r2SCAN+rVV10 shifted to the HSE06 gap gives C10H10ClNO3 (P-1) a long-wavelength index of refraction of 1.84, an electronic dielectric constant of 3.37, an index of refraction n for 589 nm light of 1.92, a long-wavelength birefringence of 0.517, a birefringence (λ = 589 nm) of 0.621 and an Abbe coefficient of 12.
r2SCAN shifted to the HSE06 gap gives lithium digermanate (No. 37) a long-wavelength index of refraction of 1.63, an electronic dielectric constant of 2.66, an index of refraction n for 589 nm light of 1.65, a long-wavelength birefringence of 0.008, a birefringence (λ = 589 nm) of 0.009 and an Abbe coefficient of 50.
r2SCAN shifted to the HSE06 gap gives Zn2Si2AsP3 (C2) a long-wavelength index of refraction of 3.06, an electronic dielectric constant of 9.37, an index of refraction n for 589 nm light of 3.38, a long-wavelength birefringence of 0.015, a birefringence (λ = 589 nm) of 0.038 and an optical absorption edge at 1 μm⁻¹ (direct transitions only) of 2.84 eV.
r2SCAN+rVV10 shifted to the HSE06 gap gives LaMnInSe3 (No. 11) a long-wavelength index of refraction of 2.79, an electronic dielectric constant of 7.81, an index of refraction n for 589 nm light of 3.17, a long-wavelength birefringence of 0.064, a birefringence (λ = 589 nm) of 0.148 and an optical absorption edge at 1 μm⁻¹ (direct transitions only) of 2.36 eV.
r2SCAN shifted to the HSE06 gap gives AmSbO4 (P21/c) a long-wavelength index of refraction of 2.07, an electronic dielectric constant of 4.30, an index of refraction n for 589 nm light of 2.18, a long-wavelength birefringence of 0.040, a birefringence (λ = 589 nm) of 0.068 and an optical absorption edge at 1 μm⁻¹ (direct transitions only) of 2.41 eV.
r2SCAN+U shifted to the HSE06 gap gives Ag2FeInO4 (P-3m1) a long-wavelength index of refraction of 2.31, an electronic dielectric constant of 5.36, an index of refraction n for 589 nm light of 2.47, a long-wavelength birefringence of 0.110, a birefringence (λ = 589 nm) of 0.163 and an optical absorption edge at 1 μm⁻¹ (direct transitions only) of 2.69 eV.
r2SCAN+U shifted to the HSE06 gap predicts that NiTi4O4(PO4)4 (No. 14) has a long-wavelength index of refraction of 1.92, an electronic dielectric constant of 3.67, an index of refraction n for 589 nm light of 1.99, a long-wavelength birefringence of 0.113, a birefringence (λ = 589 nm) of 0.125 and an optical absorption edge at 1 μm⁻¹ (direct transitions only) of 2.62 eV.
r2SCAN shifted to the HSE06 gap predicts that Ag7TaS6 (Cm) has a long-wavelength index of refraction of 2.71, an electronic dielectric constant of 7.37, an index of refraction n for 589 nm light of 3.08, a long-wavelength birefringence of 0.061, a birefringence (λ = 589 nm) of 0.179 and an optical absorption edge at 1 μm⁻¹ (direct transitions only) of 2.18 eV.
r2SCAN+rVV10 shifted to the HSE06 gap gives Tl2AgUSe4 (P2/m) a long-wavelength index of refraction of 3.36, an electronic dielectric constant of 11.3, an index of refraction n for 589 nm light of 3.73, a long-wavelength birefringence of 0.496, a birefringence (λ = 589 nm) of 0.792 and an optical absorption edge at 1 μm⁻¹ (direct transitions only) of 0.98 eV.
r2SCAN shifted to the HSE06 gap + SOC gives BiC3N3H6S6 (No. 2) a long-wavelength index of refraction of 2.32, an electronic dielectric constant of 5.37, an index of refraction n for 589 nm light of 2.53, a long-wavelength birefringence of 0.324, a birefringence (λ = 589 nm) of 0.407 and an Abbe coefficient of 6.5.
r2SCAN+U shifted to the HSE06 gap predicts that MgMo2O4 (No. 227) has a long-wavelength index of refraction of 2.20, an electronic dielectric constant of 4.86, an index of refraction n for 589 nm light of 2.31, an optical absorption edge at 1 μm⁻¹ (direct transitions only) of 2.99 eV, a calculated absorption onset energy minus bandgap of 0.28 eV and an optical absorption edge at 10 μm⁻¹ (direct transitions only) of 3.53 eV.
r2SCAN shifted to the HSE06 gap predicts that GdY3V4O16 (No. 21) has a long-wavelength index of refraction of 2.03, an electronic dielectric constant of 4.12, an index of refraction n for 589 nm light of 2.08, a long-wavelength birefringence of 0.166, a birefringence (λ = 589 nm) of 0.180 and an Abbe coefficient of 28.
r2SCAN+U+rVV10 shifted to the HSE06 gap predicts that MnHCO3 (No. 14) has a long-wavelength index of refraction of 1.71, an electronic dielectric constant of 2.92, an index of refraction n for 589 nm light of 1.74, a long-wavelength birefringence of 0.172, a birefringence (λ = 589 nm) of 0.183 and an Abbe coefficient of 35.
r2SCAN+rVV10 shifted to the HSE06 gap gives C14H28Eu2N4O24 (No. 2) a long-wavelength index of refraction of 1.62, an electronic dielectric constant of 2.63, an index of refraction n for 589 nm light of 1.65, a long-wavelength birefringence of 0.126, a birefringence (λ = 589 nm) of 0.134 and an Abbe coefficient of 29.
r2SCAN+rVV10 shifted to the HSE06 gap gives Sr2SnSe3 (No. 164) a long-wavelength index of refraction of 2.67, an electronic dielectric constant of 7.12, an index of refraction n for 589 nm light of 2.98, a long-wavelength birefringence of 0.045, a birefringence (λ = 589 nm) of 0.040 and an optical absorption edge at 1 μm⁻¹ (direct transitions only) of 2.30 eV.
r2SCAN shifted to the HSE06 gap gives bismuth orthoborate (No. 160) a long-wavelength index of refraction of 2.07, an electronic dielectric constant of 4.29, an index of refraction n for 589 nm light of 2.12, a long-wavelength birefringence of 0.134, a birefringence (λ = 589 nm) of 0.153 and an Abbe coefficient of 29.
r2SCAN shifted to the HSE06 gap gives KScCr2O8 (No. 164) a long-wavelength index of refraction of 1.98, an electronic dielectric constant of 3.91, an index of refraction n for 589 nm light of 2.07, a long-wavelength birefringence of 0.021, a birefringence (λ = 589 nm) of 0.013 and an Abbe coefficient of 15.
r2SCAN+rVV10 shifted to the HSE06 gap predicts that BaMg2Bi2 (No. 139) has a long-wavelength index of refraction of 3.56, an electronic dielectric constant of 12.6, an index of refraction n for 589 nm light of 5.01, a long-wavelength birefringence of 0.442, a birefringence (λ = 589 nm) of 2.448 and an optical absorption edge at 1 μm⁻¹ (direct transitions only) of 1.27 eV.
r2SCAN+rVV10 shifted to the HSE06 gap gives Rb2Hg3Se4 (No. 72) a long-wavelength index of refraction of 2.44, an electronic dielectric constant of 5.97, an index of refraction n for 589 nm light of 2.69, a long-wavelength birefringence of 0.196, a birefringence (λ = 589 nm) of 0.233 and an optical absorption edge at 1 μm⁻¹ (direct transitions only) of 2.37 eV.
r2SCAN shifted to the HSE06 gap predicts that RbK2IF8 (No. 119) has a long-wavelength index of refraction of 1.61, an electronic dielectric constant of 2.59, an index of refraction n for 589 nm light of 1.64, a long-wavelength birefringence of 0.002, a birefringence (λ = 589 nm) of 0.003 and an Abbe coefficient of 28.
r2SCAN+rVV10 shifted to the HSE06 gap predicts that Ba2ZnP2 (No. 36) has a long-wavelength index of refraction of 2.93, an electronic dielectric constant of 8.58, an index of refraction n for 589 nm light of 3.35, a long-wavelength birefringence of 0.147, a birefringence (λ = 589 nm) of 0.143 and an optical absorption edge at 1 μm⁻¹ (direct transitions only) of 1.45 eV.
r2SCAN+rVV10 shifted to the HSE06 gap predicts that C8H8N2 (No. 19) has a long-wavelength index of refraction of 1.83, an electronic dielectric constant of 3.36, an index of refraction n for 589 nm light of 1.90, a long-wavelength birefringence of 0.248, a birefringence (λ = 589 nm) of 0.288 and an Abbe coefficient of 17.
r2SCAN shifted to the HSE06 gap predicts that Ca3BeON2 (No. 123) has a long-wavelength index of refraction of 2.12, an electronic dielectric constant of 4.51, an index of refraction n for 589 nm light of 2.23, a long-wavelength birefringence of 0.183, a birefringence (λ = 589 nm) of 0.237 and an optical absorption edge at 1 μm⁻¹ (direct transitions only) of 3.01 eV.
r2SCAN+U shifted to the HSE06 gap gives CaCrF6 (No. 148) a long-wavelength index of refraction of 1.54, an electronic dielectric constant of 2.36, an index of refraction n for 589 nm light of 1.56, a long-wavelength birefringence of 0.004, a birefringence (λ = 589 nm) of 0.004 and an Abbe coefficient of 30.
r2SCAN shifted to the HSE06 gap gives K3ReCl2F6 (C2/m) a long-wavelength index of refraction of 1.57, an electronic dielectric constant of 2.47, a long-wavelength birefringence of 0.051, a birefringence (λ = 589 nm) of 0.809, an optical absorption edge at 1 μm⁻¹ (direct transitions only) of 1.99 eV and a calculated absorption onset energy minus bandgap of 0.00 eV.
r2SCAN shifted to the HSE06 gap gives Ca2MgV2O8·2H2O (No. 2) a long-wavelength index of refraction of 1.87, an electronic dielectric constant of 3.51, an index of refraction n for 589 nm light of 1.91, a long-wavelength birefringence of 0.062, a birefringence (λ = 589 nm) of 0.067 and an Abbe coefficient of 33.
r2SCAN+U+rVV10 shifted to the HSE06 gap predicts that Cs2AgCrCl6 (No. 225) has a long-wavelength index of refraction of 1.96, an electronic dielectric constant of 3.84, an index of refraction n for 589 nm light of 2.06, an Abbe coefficient of 9.9, an optical absorption edge at 1 μm⁻¹ (direct transitions only) of 3.33 eV and a calculated absorption onset energy minus bandgap of 0.45 eV.
r2SCAN shifted to the HSE06 gap gives BaAu2GeS4 (C2221) a long-wavelength index of refraction of 2.54, an electronic dielectric constant of 6.45, an index of refraction n for 589 nm light of 2.80, a long-wavelength birefringence of 0.195, a birefringence (λ = 589 nm) of 0.280 and an optical absorption edge at 1 μm⁻¹ (direct transitions only) of 2.09 eV.
r2SCAN+U shifted to the HSE06 gap predicts that Ni3Cr10O18 (No. 147) has a long-wavelength index of refraction of 2.25, an electronic dielectric constant of 5.04, an index of refraction n for 589 nm light of 2.32, a long-wavelength birefringence of 0.068, a birefringence (λ = 589 nm) of 0.079 and an Abbe coefficient of 24.
r2SCAN+rVV10 shifted to the HSE06 gap gives C10H13BrO4S (No. 2) a long-wavelength index of refraction of 1.70, an electronic dielectric constant of 2.90, an index of refraction n for 589 nm light of 1.73, a long-wavelength birefringence of 0.094, a birefringence (λ = 589 nm) of 0.110 and an Abbe coefficient of 39.
r2SCAN shifted to the HSE06 gap gives Ba3Al3N5 (P-1) a long-wavelength index of refraction of 2.30, an electronic dielectric constant of 5.30, an index of refraction n for 589 nm light of 2.41, a long-wavelength birefringence of 0.137, a birefringence (λ = 589 nm) of 0.183 and an Abbe coefficient of 14.
r2SCAN+rVV10 shifted to the HSE06 gap predicts that CsLaCdTe3 (No. 63) has a long-wavelength index of refraction of 2.50, an electronic dielectric constant of 6.23, an index of refraction n for 589 nm light of 2.76, a long-wavelength birefringence of 0.131, a birefringence (λ = 589 nm) of 0.189 and an optical absorption edge at 1 μm⁻¹ (direct transitions only) of 2.59 eV.